First-principles data

Formula	Space group	System	Theory	Shortest interatomic distance from S in the bulk crystal (charge state +1) [angstrom]	q_Löwdin(S), bulk, defect charge +1 [e]	Hirshfeld magnetic moment of S in the bulk in charge state +1 [μ_B]
C (carbon)	Fd-3m	S_C at the 90° Shockley partial, Burgers vector 1/6⟨112⟩, line along ⟨110⟩, glide plane (111), core structure: glide set, with the double-period reconstruction, one defect per 10.1 Å of line	r2SCAN meta-GGA	1.68	1.29	0.34